First-principles data

* MgAl$_{2}$Se$_{2}$S$_{2}$ (space group R$\bar{3}$m): r2SCAN+rVV10 enthalpy of formation -1.28 eV/atom